the reaction Mo(CH2CHCH2)3(CH2CHCH)* → Mo(CH2CHCH2)3* + CH2CHCH* on Mo(110) by optB88-vdW//rev-vdW-DF2 (remark: this method puts whole depositions too far uphill) -> reaction energy (each species adsorbed separately) -0.35 eV
a-InGaZnO$_4$ (cooling rate 3 K/ps), Zn atom (neighbours O at 1.87, 1.87 and 2.08 Å; nearest metal Zn at 2.92 Å; 2.12 Å from the defect) at an O vacancy (charge +1; the missing O was bonded to 1 Ga and 2 Zn; nearest metals Ga at 1.8 Å, Zn at 2.1 Å, Zn at 2.1 Å, Zn at 3.2 Å and Zn at 3.5 Å) by HSE06 on r2SCAN geometries (remark: a learned potential made the glass; this form is never the stable one in HSE06) -> net s spin on the atom (in its PAW sphere) 0.000 electrons, net p spin on the atom (in its PAW sphere) 0.009 electrons, net d spin on the atom (in its PAW sphere) 0.018 electrons
gaseous SiCl(OH), name: chloro(hydroxo)silicon by ωB97X-D3(BJ) -> zero-point energy 0.425 eV
gaseous SiF3⁻, singlet, anion of: silicon trifluoride by ωB97X-D3(BJ) -> Si-F distance (center to ligand) 1.676 Å, F-Si-F angle 97 degrees
2H-WSe$_2$ (P6$_3$/mmc, #194), substitutional Er impurity at the W site (ErW), chemical potentials referenced to the elemental phases by HSE06 (remark: a hybrid suits this metal reservoir poorly; the guest's 4f shell is frozen; not checked against measurements) -> formation energy with Fermi level in mid gap -0.33 eV, most stable charge with Fermi level in mid gap -1 e, formation energy with Fermi level at valence band top (charge 0) 0.01 eV, formation energy with Fermi level at valence band top (charge -1) 0.42 eV, formation energy with Fermi level at valence band top (charge -2) 1.26 eV, formation energy with Fermi level at valence band top (charge -3) 2.70 eV
the gas-phase dissociative electron attachment e⁻ + HfCl2(NMe2) → HfCl(NMe2) + Cl⁻ by PBE0-D3(BJ)//ωB97X-D3(BJ) (remark: not checked against measurements; the spin-orbit correction may lower a closed shell slightly too much) -> thermochemical threshold energy at 0 K 1.83 eV
O adsorbed on clean Al(110), coverage 2.2 nm⁻², 0.90 nm² slab cell by r2SCAN+rVV10 (remark: this method missed its lab check on level shifts) -> work function 4.07 eV, change in work function from the unmodified surface -0.10 eV
wurtzite GaN co-doped with Be on 2.08% of cation sites and O on 2.08% of anion sites, zero stress, one Ga$_{47}$BeN$_{47}$O special quasirandom structure (SQS) by PBEsol (remark: not checked against measurements) -> static permittivity perpendicular to c (at fixed strain) 10.33, static permittivity along c (at fixed strain) 11.23
α-cristobalite SiO$_2$(101) surface with 4.9 single silanol groups per nm², band of the Si-H stretch of SiH3 bonded to O (the lower in wavenumber of 2 such; one mode per cell) at the reacting site before the step O-SiH3* + H2O → O-SiH2(OH)* + H2 (earlier: SiH3(NiPr2) binds at O-H and loses NiPr2 as HNiPr2), 1.6 nm² per periodic cell by rev-vdW-DF2 (remark: not checked against measurements) -> infrared intensity (per cell, field normal to the surface) 0.3 km/mol
bare CoO(100), ligand transfer O* + SF4 → O-SF3* + F*, which hands F to a top Co atom (originally bonded to 5 O), 1.42 nm² cell by r2SCAN+rVV10 (remark: not checked against measurements; a higher saddle may lie on the way) -> transition-state energy (relative to the separated reactants) -0.89 eV, reverse barrier 0.33 eV
amorphous Si$_3$N$_4$ surface terminated with 4.3 NH$_2$ and 4.3 NH per nm², etch step (*N)SiF3 + H2O(g) → *NH + SiF3(OH)(g) (H2O breaking the last Si-N back bond; once the site has reacted with 2 HF; the site also has a dative bond to *NH2), Si site, nearest neighbors before the step: F 1.61 Å, F 1.61 Å, F 1.63 Å, N 1.73 Å, N 2.15 Å, bond broken: 1.73 Å, cell area: 1.16 nm² by r2SCAN+rVV10 (remark: its edge-sharing tetrahedra may be unusually reactive; one patch of a glass that a learned potential made; one site of one small amorphous model; the surface is metastable, as it has a lower form) -> length of the new N-H bond in the product 1.02 Å
CoSi$_2$, (3 3 1) facet, unreconstructed fluorite lattice, miscut from (111), terraces capped by a whole Si-Co-Si triple layer, third most favourable edge in PBEsol with chemical potentials halfway between their limits, 4-coordinate Co as the most undercoordinated atom, 1 Si atom missing per repeat compared with the bulk and terraces by RPBE on rescaled PBEsol geometries (remark: not checked against measurements) -> surface energy (chemical potentials midway between the pure elements' limits) 1.9 J/m2
a-InGaZnO (In:Ga:Zn = 3:1:1), In atom (bonded to 6 O at 2.12 to 2.32 Å), melt-quench model no. 2, without defects by LAK on r2SCAN geometries (remark: such values missed their lab check, which had only other elements; a learned potential made the glass) -> quadrupole coupling C_Q of ¹¹⁵In -197 MHz
a regular Al-O bond near the interface of orthorhombic Hf0.5Zr0.5O2(100) on amorphous Al2O3, 1.1 Å into the amorphous Al2O3 from interface 1, total charge 0, reaction: Al-O + H2 → Al-H + H-O by HISS (remark: one path at one site in one model; not checked against measurements) -> energy of the initial state relative to the neutral site alone and H2 in the gas 1.94 eV, energy of the transition state relative to the neutral site alone and H2 in the gas 2.64 eV, energy of the final state relative to the neutral site alone and H2 in the gas 2.08 eV
P42/nmc ZrO$_2$ containing 3.12 cation% Ga, 3.12 cation% Sc and compensating vacancies on 1.56% of O sites, zero stress, one Zr$_{30}$GaScO$_{63}$ special quasirandom structure (SQS) by LDA (remark: not checked against measurements) -> shortest edge of the pseudocubic cell 5.028 Å, middle edge of the pseudocubic cell 5.029 Å, longest edge of the pseudocubic cell 5.082 Å
H migration at Rh(110) (toward the bulk), 1.6 H atoms/nm², from the lowest-energy site within 2.15 Å below the surface to the lowest-energy site at a depth of 2.15–4.3 Å by RPBE on rescaled rev-vdW-DF2 geometries -> overall barrier (without zero-point energy) 0.40 eV
h-BN-like AlN with 33.3% Lu substitution on the cation sublattice, layers constrained to be planar, epitaxially strained to the (0001) plane of the wurtzite phase at 0% biaxial strain, single Al$_{32}$Lu$_{16}$N$_{48}$ SQS by r2SCAN+rVV10 -> volume per cation site 22.29 Å³, c/a ratio 1.418, mean in-plane stress (positive if tensile) -23.0 GPa
amorphous HfO$_2$ film surface with an areal OH density of 6.7/nm², reaction [C5H7O2]* + HfCp(NMe2)3 → NMe2* + [C5H7O2]Hf(C5H5)(NMe2)2* (HfCp(NMe2)3 = (cyclopentadienyl)tris(dimethylamido)hafnium) at a full inhibitor layer of acetylacetone (enol) (bound by Hacac + OH* → C5H7O2* + H2O; 3.3 per nm²), less one molecule per cell,, in-plane cell area 1.19 nm² by rev-vdW-DF2//r2SCAN+rVV10 (remark: not checked against measurements; a higher saddle may lie on the way; from a constrained structure, not a true saddle; one patch of a glass that a learned potential made) -> transition-state energy (relative to the separated reactants) 2.21 eV, activation barrier (from the adsorbed state) 2.85 eV
aqueous-phase CH$_5$N, singlet; ligand, in any protonation state: methylamine by B3LYP-D4/C-PCM with no outer waters -> N-H bond length of the most positive H 1.022 Å, zero-point energy 166.5 kJ/mol
He + Bi system (two neutral atoms in free space), lowest state identified, spin-unrestricted SCF by scalar-relativistic r2SCAN -> expectation value of S² (0.35 Å apart) 0.76, expectation value of S² (0.4 Å apart) 0.76, expectation value of S² (0.45 Å apart) 0.76, expectation value of S² (0.5 Å apart) 0.76, expectation value of S² (0.6 Å apart) 0.76, expectation value of S² (0.7 Å apart) 0.76
the reaction CH3C(CH2)NH2* → CH3C(CH)NH2* + H* on Co(0001) by optB88-vdW//rev-vdW-DF2 (remark: the same calculation in rev-vdW-DF2 missed its lab check) -> activation barrier from the adsorbed reactant 0.45 eV, energy of the transition state relative to the gas-phase reactant -0.97 eV
clean TiN(100), surface Ti atom (bonded to 5 N, and to O of the adsorbate; 0.1 Å below the adsorbate-free surface's top heavy atom; one of 4 alike) beside intact adsorbed Hf(OMe)4, adsorption density 0.86 nm⁻² by r2SCAN ΔSCF on r2SCAN+rVV10 geometries (remark: its lab check passed, but had no case like this; its calibration, in a metal, may not carry over) -> core-level Ti 2p3/2 binding energy (from the Fermi level, calibrated to one measured line) 454.81 eV
amorphous hydrogenated silicon carbide (a-SiC:H) containing 42 at.% hydrogen (Si$_{40}$C$_{44}$H$_{60}$ model), reaction Si-Si + HCl → Si-Cl + H-Si of one molecule with one Si-Si bond, at one 2.4 Å bond picked for a low transition state, with the attacked Si bonded to 3 C and 1 Si, and the leaving Si to 3 C and 1 Si at angles of 96°, 101° and 118° to the bond, in the product by r2SCAN+rVV10 (remark: the glass is a bond-switching model; other bonds change too) -> Bader charge of the attacked Si 2.71 e, Bader charge of the leaving Si 2.70 e, Bader charge of the molecule's Cl -0.73 e, Bader charge of the transferred H -0.76 e
zincblende Si$_{0.5}$Ge$_{0.5}$ (F$\bar{4}$3m, #216), C interstitial ($\mathrm{C_{i}}$), an ordered alloy, charge -1, spin 1/2, about Cs symmetry, nucleus: Ge with 4 Si at 2.42 to 2.51 Å, 3.45 Å from the atom with the most spin by r2SCAN on HSE06 geometries -> net spin on the atom (in its Voronoi cell) 0.028 electrons